Li2CdGeBr6 [R3] / r2SCAN+rVV10 / mean Li Bader volume: 3.9 Å3 / mean Cd Bader volume: 17.2 Å3 / mean Ge Bader volume: 17.7 Å3 / mean Br Bader volume: 35.5 Å3